Calculated properties

Compound	Symmetry	Functional	net spin moment [μB/atom]
Fe<sub>3</sub>Al<sub>2</sub>	I4	DFT-PBEsol	1.1